Computed values

formula  system  functional  remark  result
dissociation of adsorbed MoO₂Br₂ into adsorbed MoOBr₂ and O on Al-precovered Mo(110) (14.3 Al atoms per nm²)  lateral cell area: 1.12 nm²  harmonic transition-state theory on rev-vdW-DF2  this method missed its lab check on clean surfaces' barriers; the barrier may be far too high, as the top wasn't joined to the reactant; no saddle, as the path falls straight to the products; may be too fast, as any rise to the separated fragments isn't counted  log10 of the probability of reaction per surface impingement from the gas at 300 °C 0.0
reaction HCOOH* → HCO* + OH* on Ru(0001) precovered with 1.3 cod per nm²  1.59 nm² cell, cod: 1,5-cyclooctadiene  harmonic transition-state theory on optB88-vdW//rev-vdW-DF2  the same calculation in rev-vdW-DF2 missed its lab check on clean surfaces' barriers; any barrier to entering the layer is left out  log10 of the unblocked reaction probability per gas-surface encounter at 300 °C (no blocking by the layer) -0.1
reaction PtCl2(CO)2* → PtCl2(CO)* + CO* on Si-terminated PtSi(011) (axes b < a < c) precovered with 5.7 I per nm²  lateral cell area: 1.58 nm²  harmonic transition-state theory on r2SCAN+rVV10//rev-vdW-DF2  the same calculation in rev-vdW-DF2 missed its lab check on clean surfaces' barriers; the surface itself rearranges; the layer rearranges into a higher form than its reference, and a lower one may exist; getting through the layer probably has a higher barrier; only an estimate, as no saddle converged; may be too fast, as any rise to the separated fragments isn't counted  log10 of the unblocked reaction probability per gas-surface encounter at 300 °C (no blocking by the layer) -11.3
the reaction Rh(acac)3* → Rh(acac)2* + acac* on Rh(111) precovered with 1.3 acac per nm²  1.57 nm² cell, acac: acetylacetonate  harmonic transition-state theory on RPBE//rev-vdW-DF2  any barrier to entering the layer is left out; DFT didn't follow the whole path; may be too fast, as any rise to the separated fragments isn't counted; further bonds break past the saddle  log10 of the unblocked reaction probability per gas-surface encounter at 300 °C (no blocking by the layer) -45.2
Ir(CH₂CHCH₂)(CO)₃* → Ir(CO)₃* + CH₂CHCH₂* on NH-precovered Ir(111) (5.6 NH/nm²)  lateral cell area: 1.61 nm²  harmonic transition-state theory on rev-vdW-DF2  this method missed its lab check on clean surfaces' barriers; the layer has a lower arrangement that the search missed; the barrier may be far too high, as the path may not begin at the reactant's lowest pose; the layer rearranges into a higher form than its reference, and a lower one may exist; the search may have missed a lower arrangement of the layer; the barrier may be far too high, as the top wasn't joined to the reactant; no saddle, as the path falls straight to the products; may be too fast, as any rise to the separated fragments isn't counted  log10 of the unblocked reaction probability per gas-surface encounter at 300 °C (no blocking by the layer) 0.0
MoF₆* dissociation to MoF₅* + F* on the (112) face of Si-terminated tetragonal MoSi₂ carrying 6.5 CH₃ per nm²  lateral cell area: 1.24 nm²  harmonic transition-state theory on r2SCAN+rVV10//rev-vdW-DF2  the same calculation in rev-vdW-DF2 missed its lab check on clean surfaces' barriers; the layer has a lower arrangement that the search missed; the saddle has no imaginary mode on a rigid slab; the surface itself rearranges; the layer rearranges into a higher form than its reference, and a lower one may exist; may include a further rebuilding of the surface; any barrier to entering the layer is left out; the saddle is mainly another motion than the bond's breaking; may be too fast, as any rise to the separated fragments isn't counted  log10 of the unblocked reaction probability per gas-surface encounter at 300 °C (no blocking by the layer) 0.0
reaction EtCpH* → (EtCp)* + H* on Si-terminated NiSi2(111) precovered with 13.0 Si per nm²  1.15 nm² cell, EtCpH: 1-ethylcyclopentadiene  harmonic transition-state theory on r2SCAN+rVV10//rev-vdW-DF2  the same calculation in rev-vdW-DF2 missed its lab check on clean surfaces' barriers; the barrier may be too high, as the path starts above the reactants' lowest state; the surface itself rearranges  log10 of the probability of reaction per surface impingement from the gas at 300 °C -2.3
reaction Ni(Me-amd)2* → Ni(Me-amd)* + Me-amd* on Al/Ni-terminated NiAl(110) precovered with 5.5 C2H5 per nm²  1.64 nm² cell, Me-amd: N,N'-dimethylacetamidinate  harmonic transition-state theory on RPBE//rev-vdW-DF2  the barrier may be far too high, as the path may not begin at the reactant's lowest pose; counts from the reactant's rearranged layer; the top may be too high, as its layer is in a higher form than the reactant's; the search may have missed a lower arrangement of the layer; the barrier may be far too high, as the top wasn't joined to the reactant; getting through the layer probably has a higher barrier; no saddle, as the path falls straight to the products; may be too fast, as any rise to the separated fragments isn't counted  log10 of the unblocked reaction probability per gas-surface encounter at 300 °C (no blocking by the layer) -52.3
reaction AlH3(N(CH3)3)* → AlH2(N(CH3)3)* + H* on Al/Rh-terminated RhAl(110) precovered with 15.8 Al per nm²  lateral cell area: 1.01 nm²  harmonic transition-state theory on r2SCAN+rVV10//rev-vdW-DF2  the same calculation in rev-vdW-DF2 missed its lab check on clean surfaces' barriers; the barrier may be too high, as the path starts above the reactants' lowest state; the surface itself rearranges; may be too fast, as any rise to the separated fragments isn't counted  log10 of the probability of reaction per surface impingement from the gas at 300 °C -0.1